Rb2MoO4 (C2/m), [100] axis strained uniaxially by +2.25% by PBE (remark: doubtful: it includes the strain energy of another functional's geometry) -> E_strain -1.102 meV per atom
ordered Al0.625Ga0.375N (P-4), -3.6% (100) biaxial strain, out-of-plane dimension fixed by PET-OMat-S (machine-learned potential) -> E_strain 39.82 meV per atom, average in-plane stress (σxx + σyy)/2 (tensile > 0) -17.29 GPa
Ir3AgCu4Al8 (Cm), under biaxial strain of -1% in the (100) plane by PET-OMAD-S (machine-learned potential) -> E_strain 2.298 meV per atom, average in-plane stress (σxx + σyy)/2 (tensile > 0) -2.502 GPa
CoNi4Si10 (I4/mmm), +2% (001) biaxial strain, out-of-plane dimension fixed by PET-OMat-S (machine-learned potential) -> E_strain 9.910 meV per atom, average in-plane stress (σxx + σyy)/2 (tensile > 0) 5.908 GPa
CoNiO2 (P2/m), under biaxial strain of -2% in the (010) plane by CHGNet 0.3.0 (machine-learned potential) (remark: doubtful) -> E_strain 3.842 meV per atom, average in-plane stress (σxx + σyy)/2 (tensile > 0) -3.280 GPa
CoNiSi2 (Pmn2_1), under biaxial strain of -2% in the (100) plane by PET-OMat-S (machine-learned potential) -> E_strain 3.216 meV per atom, average in-plane stress (σxx + σyy)/2 (tensile > 0) -1.882 GPa
Si2GeSn (R3m), -3.6% biaxial strain in the (0001) plane by GFN1-xTB (tight binding) -> E_strain 29.75 meV per atom, average in-plane stress (σxx + σyy)/2 (tensile > 0) -5.214 GPa
Mn2FeCo (P4/mmm), +2% strain along [001], no Poisson relaxation by LDA (VWN) (remark: doubtful: it includes the strain energy of another functional's geometry) -> E_strain 16.56 meV per atom
CsCl-type CsAu (Pm-3m), -1% uniaxial strain along [110] by PET-OMAD-S (machine-learned potential) -> E_strain 0.263 meV per atom, σ (uniaxial, tension positive) -0.227 GPa
BaCdSb2 (I4/mmm), under biaxial strain of -3% in the (001) plane by r²SCAN -> E_strain 17.90 meV per atom, average in-plane stress (σxx + σyy)/2 (tensile > 0) -3.017 GPa
MgZnO2 (P4/mmm), +0.75% biaxial strain in the (001) plane by PET-OMAD-S (machine-learned potential) -> E_strain 0.865 meV per atom, average in-plane stress (σxx + σyy)/2 (tensile > 0) 1.972 GPa
GeSiO4 (C2), -4.5% uniaxial strain along [001], other dimensions held by PBE+D3 -> E_strain 7.471 meV per atom, σ (uniaxial, tension positive) -3.741 GPa
Ge2InSbTe5 (P3m1), [1-100] axis strained uniaxially by -3% by rev-vdW-DF2 -> E_strain 3.967 meV per atom, σ (uniaxial, tension positive) -1.353 GPa
HfSn2GeO8 (Pmmm), under biaxial strain of -0.8% in the (100) plane by r²SCAN -> E_strain 1.887 meV per atom, average in-plane stress (σxx + σyy)/2 (tensile > 0) -3.023 GPa
hcp Pd (P63/mmc), +2.25% shear strain between [1-100] and [0001] by MEAM (force field) -> E_strain 0.933 meV per atom, shearing stress (τ) 0.901 GPa
lonsdaleite Ge, under biaxial strain of -1.6% in the (10-10) plane by PBEsol -> E_strain 5.710 meV per atom, average in-plane stress (σxx + σyy)/2 (tensile > 0) -2.600 GPa
InGaZnO4 (R3m), under biaxial strain of +1% in the (0001) plane by CHGNet 0.3.0 (machine-learned potential) -> E_strain 1.593 meV per atom, average in-plane stress (σxx + σyy)/2 (tensile > 0) 1.962 GPa
PbBi (P4/mmm), under biaxial strain of -2% in the (110) plane by PBE (remark: doubtful) -> E_strain 2.443 meV per atom
Pb5CdTe6 (C2/m), [010] axis strained uniaxially by +4.5% by PW91 -> E_strain 8.941 meV per atom, σ (uniaxial, tension positive) 1.856 GPa
Zr4C3N (R-3m), under biaxial strain of +1.6% in the (10-10) plane by MACE-MPA-0 (machine-learned potential) -> E_strain 11.33 meV per atom, average in-plane stress (σxx + σyy)/2 (tensile > 0) 8.372 GPa
AlH3 (R-3c), -2.25% biaxial strain in the (10-10) plane by PBE -> E_strain 3.010 meV per atom, average in-plane stress (σxx + σyy)/2 (tensile > 0) -2.593 GPa
ordered Cd0.8Zn0.2Se0.2S0.8 (Cm), +2.4% strain along [010], no Poisson relaxation by BLYP -> E_strain 3.708 meV per atom, σ (uniaxial, tension positive) 1.837 GPa
rhombohedral BaTiO3 (R3m), under biaxial strain of +2% in the (0001) plane by rigid-ion Morse (force field) (remark: doubtful) -> E_strain 11.45 meV per atom, average in-plane stress (σxx + σyy)/2 (tensile > 0) 6.908 GPa
ordered Cd0.5Hg0.5S (P3m1), under biaxial strain of +1.6% in the (10-10) plane by PET-MAD-S 1.6 (machine-learned potential) -> E_strain 2.937 meV per atom, average in-plane stress (σxx + σyy)/2 (tensile > 0) 1.150 GPa